Computed values

A S-for-At substitution in At6 Fr2 Li1 Y1 (Fm-3m, No. 225) (1 of 24 replaced) was studied in mBEEF (remark: doubtful: it includes the strain energy of another functional's geometry), where its substitution energy E_sub equals 1.7 eV.

Within DFT (LDA), V substituting for Ti in Hf2TiSiC4 (P3m1) (1 in 4) (remark: doubtful) is found to have a total spin magnetic moment of the cell of 0.060 Bohr magnetons and a largest atomic spin magnetic moment of 0.006 Bohr magnetons.

A neutral missing S atom (next to 1 Mg and 3 Zn) in Mg1 S3 Zn2 (P31m, No. 157) (36-atom supercell, referenced to the pure elements) was studied in PET-MAD-S 1.6+D3(BJ) (machine-learned potential), where its energy of formation equals 4.5 eV.

An ultrathin sheet of C1 Nb1 Se2 Ta1 (P3m1, No. 156) (number of layers: 2) was studied in rev-vdW-DF2, where its cleaving energy equals 0.4 J m⁻².

Hf3FePt12 (P4/mmm) was studied in DFT (r2SCAN), where its lattice parameter a equals 3.983 angstrom and its c-axis lattice parameter equals 15.88 angstrom.

Within PET-OMat-S (machine-learned potential), Rb2Tl4TaNbSe8 (P-42m) is found to have an enthalpy of formation of -0.8 eV atom⁻¹.

A neutral missing Pd atom (site 3 of 5) in Mn1 Nb1 Pd14 (P4/mmm, No. 123) (32 atoms per supercell) was studied in r2SCAN+rVV10, where its density of electronic states g(E) within roughly 0.4 eV on either side of the Fermi level equals 0.933 states/eV per atom, its spin polarization near EF equals -6.70 %, its total spin magnetic moment of the cell equals 9.935 Bohr magnetons and its largest atomic spin magnetic moment equals 4.255 Bohr magnetons.

Within r2SCAN+SOC, a Cl-for-Se substitution in Cu2 Hg1 Se2 Si1 Te2 (C2, No. 5) (1 of 8 replaced) is found to have a calculated gap between the highest occupied and lowest unoccupied levels of 0.000 eV.